HSE06 with spin–orbit coupling run on CdGa4As4S (R3m), electrons as charge carriers finished: maximum power factor divided by relaxation time at 900 K = 18 ×10¹⁰ W/(m K² s)